With r²SCAN+rVV10, we obtain for an O atom (bonded to 2 Si and Co of the surface) of reacted RuO4 (split into O3Ru (on Co and Si) and O (on Co and Si)) on CoSi₂(111) without adsorbates, its outer trilayer consisting of one Co plane between two Si planes (coverage 0.91 per nm²) (remark: other products may be lower) a shortest O(adsorbate)–Si(surface) bond length of 1.68 Å, a longest adsorbate–surface O–Si bond of 1.72 Å, an interatomic distance of the O-Co bond (adsorbate to substrate) of 2.15 Å and a vertical distance above the highest heavy atom of the adsorbate-free surface of 1.1 Å.